The ligand transfer F* + HCl → Cl* + HF, which hands Cl to a top Zr atom (originally bonded to 6 F) on beta-ZrF4 (-111) (periodic surface cell, 1.80 nm² in area) was studied in r2SCAN+rVV10, where its d(Cl–Zr) of the new bond in the product equals 2.33 Å.